Compound  Space group  Method  Result
ZnCu$_2$Pd  No. 123  r2SCAN  size of the Cu NMR quadrupolar coupling C$_Q$ 18.9 MHz; maximum copper nuclear quadrupole resonance (NQR) frequency 10.1 MHz; electric field gradient V$_{zz}$ at Zn 2.67 ×10²¹ V/m²; electric field gradient asymmetry η at the zinc nucleus 0.00; size of the Zn NMR quadrupolar coupling C$_Q$ 7.89 MHz; maximum zinc nuclear quadrupole resonance (NQR) frequency 2.37 MHz
BaCaCdP2  Cmc21  r²SCAN+rVV10  size of the Ca NMR quadrupolar coupling C$_Q$ 1.36 MHz; maximum calcium nuclear quadrupole resonance (NQR) frequency 0.288 MHz; electric field gradient V$_{zz}$ at Cd 6.14 ×10²¹ V/m²; electric field gradient asymmetry η at the cadmium nucleus 0.69
CuNbSe2  P63mc  r2SCAN  size of the Nb NMR quadrupolar coupling C$_Q$ 24.5 MHz; maximum niobium nuclear quadrupole resonance (NQR) frequency 4.09 MHz
FeMnZrP$_2$  No. 119  r2SCAN  size of the Mn NMR quadrupolar coupling C$_Q$ 12.8 MHz; maximum manganese nuclear quadrupole resonance (NQR) frequency 3.85 MHz; electric field gradient V$_{zz}$ at Fe 1.03 ×10²¹ V/m²; electric field gradient asymmetry η at the iron nucleus 0.00; electric field gradient V$_{zz}$ at P 4.73 ×10²¹ V/m²; electric field gradient asymmetry η at the phosphorus nucleus 0.32